Q: What does binary-encounter-Bethe (BEB) theory on Hartree-Fock orbitals with an ωB97M-V threshold give for gaseous Ge(iPr)Cl3 (name: trichloro(isopropyl)germane) (remark: not checked against measurements)?
A: The total electron-impact ionization cross section at 100 eV is 18.7 Å², the total electron-impact ionization cross section at 200 eV is 14.6 Å², the total electron-impact ionization cross section at 500 eV is 8.42 Å² and the total electron-impact ionization cross section at 1000 eV is 5.06 Å².

Task: estimate the r²SCAN+rVV10 + harmonic transition-state theory on rescaled r²SCAN geometries and vibrations result for migration of the hydrogen interstitial in hexagonal Ru in P63/mmc ((001) in-plane diffusion, the slowest direction, tunnelling not included) (remark: the same calculation in r2SCAN missed its lab check on activation energies).
Answer: log10 of the diffusivity in m²/s (100 °C) -16.3, log10 of the diffusivity in m²/s (400 °C) -11.7, log10 of the diffusivity in m²/s (800 °C) -9.6, activation energy of diffusion (Arrhenius slope at 400 °C) 0.76 eV and log10 of the diffusion prefactor D0 in m²/s (400 °C) -6.0

Q: What does r²SCAN+rVV10 give for antipolar orthorhombic (Pbca) Hf0.5Zr0.5O2 with Ce on 6.25% of the cation sites (clamped to the polar phase's (001) plane at +1% biaxial strain, in its own lowest orientation, one quasi-random Hf15Zr15Ce2O64 cell) (remark: not checked against measurements)?
A: The calculated band gap (counting any defect levels) is 2.49 eV.

Task: estimate the r²SCAN ΔSCF on r²SCAN+rVV10 geometries result for a surface Mo atom (bonded to 10 Mo, and to S of the adsorbate; level with the adsorbate-free surface's top heavy atom; one of 2 alike) beside intact adsorbed PhSH on pristine Mo(110) (areal coverage of 0.89 per square nanometer) (remark: its lab check passed, but had no case like this; at best metastable, as a reacted form is lower).
Answer: core-level Mo 3d5/2 binding energy (from the Fermi level, calibrated to one measured line) 227.67 eV, core-level Mo 3d5/2 binding-energy shift (relative to the substrate's own line) -0.22 eV, initial-state part of the Mo 3d5/2 shift (relative to the substrate's own line) -0.14 eV and final-state (screening) part of the Mo 3d5/2 shift (relative to the substrate's own line) -0.08 eV

Q: What does HSE06 give for the complex formed by a carbon monovacancy and a substitutional chlorine impurity at the carbon site in 4H-CSi (4H polytype, charge +2, spin 1/2, on the quasi-cubic site of C and the quasi-cubic site of C, about C1 symmetry, nucleus: Cl with 3 Si at 2.23 to 2.29 Å, part of the defect, 3.59 Å from the atom with the most spin)?
A: The quadrupole coupling eQVzz/h of ³⁵Cl is 21.6 MHz, the field-gradient asymmetry η is 0.14, the net spin on the atom (in its Voronoi cell) is -0.004 electrons, the net s spin on the atom (in its PAW sphere) is -0.001 electrons, the net p spin on the atom (in its PAW sphere) is -0.001 electrons and the net d spin on the atom (in its PAW sphere) is -0.001 electrons.

Q: What does r²SCAN+rVV10 give for t-phase (P42/nmc) ZrO2 with 12.5% Si substitution on the cation sublattice in a clustered, adjacent-site configuration (relaxed lattice, Zr28Si4O64 simulation cell) (remark: not checked against measurements; the tetragonal cell is distorted, and is tetragonal only on average)?
A: The Hill bulk modulus is 184 GPa and the Hill shear modulus is 70 GPa.

Task: estimate the r2SCAN result for migration of the fluorine interstitial in orthorhombic Ni2Si in Pnma (at the highest-energy transition state for diffusion along [010], F coordinated by 1 Si and 2 Ni).
Answer: shortest F-Si distance 1.67 Å, shortest F-Ni distance 2.02 Å, distance of F from the nearest ideal Si site 1.07 Å and length of F's hop 1.54 Å

Task: estimate the r²SCAN on r²SCAN+rVV10 geometries result for a Cl atom (in Cl3Hf; bonded to Hf, and to La of the surface) of the adsorbed product of the step HfCl4 → HfCl3* + Cl* on adsorbate-free hexagonal La2O3(0001) (areal coverage of 0.83 per square nanometer) (remark: the product may have lower forms).
Answer: Bader charge of Cl (ground state) -0.68 e

Task: estimate the HSE06 ΔSCF on r²SCAN+rVV10 geometries result for an S atom (in SH; bonded to H, and to 2 Zn of the surface) of reacted H2S (split into SH (on Zn) and H (on O)) on bare a-InGaZnO4 (areal coverage of 0.86 per square nanometer) (remark: its lab check passed, but had no case like this; one small patch, and a learned potential made the glass; other products may be lower).
Answer: core-level S 2p3/2 binding energy (from the vacuum level of the adsorbate-free surface, calibrated to one measured line) 168.67 eV

Q: What does ωB97M-V//ωB97X-D3(BJ) give for the reaction of Zn(CH3)2 with N2H4 to form Zn(NH2NH)(CH3) and CH4 in the gas phase (remark: this method missed its lab check on activation energies)?
A: The activation enthalpy at 298 K (from separated reactants, singlet path) is 104.4 kJ/mol.

Task: estimate the r2SCAN result for a Zn atom (bonded to 4 O; 3.15 Å from the defect) at an O vacancy holding one H (charge +1; as H on metal; the missing O was bonded to 1 In, 1 Ga and 2 Zn; nearest metals Zn at 1.6 Å, In at 2.0 Å, Ga at 2.5 Å, Zn at 3.1 Å and Zn at 3.3 Å) in a-InGaZnO (In:Ga:Zn = 1:1:2) (remark: not checked against measurements; a learned potential made the glass; includes a lasting rearrangement of the glass; without the cell's charged background, about 0.2 eV higher per unit of positive charge; with the core hole its sign may differ).
Answer: initial-state Zn 1s binding-energy shift (relative to its element's mean in the defect-free film) 0.45 eV and initial-state Zn 1s binding-energy shift (relative to the same atom without the defect) 0.27 eV

Task: estimate the r²SCAN with HSE06 band edges result for Ga on Al's site in YAG (Y3Al5O12) in Ia-3d (on the 24d site with 4 O neighbours at a mean 1.77 Å).
Answer: only stable charge 0.00 e